reaction Ir(MeCp)(cod)* + O* → Ir(cyclo[C(CH2)CHCHCHCH])(cod)* + OH* on Ir(100), cod: 1,5-cyclooctadiene | RPBE//rev-vdW-DF2 | activation barrier from reactants adsorbed at infinite separation 0.45 eV